Simulation summary

Task: estimate the PBEsol result for the (100) tetragonal Mn₂Fe₅Co surface [I4mm, tetragonal] (3.9 Å thick) (remark: doubtful).
Answer: mean density of states in a window of roughly ±0.2 eV centred on E_F 1.112 states/eV per atom, spin polarisation near the Fermi level -32.40 % and max. atomic spin moment m_s 3.336 Bohr magnetons

Task: estimate the optPBE-vdW result for the (11-20) surface of FeCo3Ni3 [R3m] (4.9 Å film).
Answer: mean density of states in a window of roughly ±0.2 eV centred on E_F 1.295 states/eV per atom, spin polarisation near the Fermi level -74.29 % and max. atomic spin moment m_s 2.875 Bohr magnetons

Q: What does HISS give for LaPdCuSn2 [P4/nmm]?
A: The mean density of states in a window of roughly ±0.2 eV centred on E_F is 0.322 states/eV per atom.

Q: What does PBEsol give for the (112̄0) hexagonal Ti₄AuAsN₂ surface [P6̄m2, hexagonal] (4.6 Å thick)?
A: The mean density of states in a window of roughly ±0.2 eV centred on E_F is 0.674 states/eV per atom.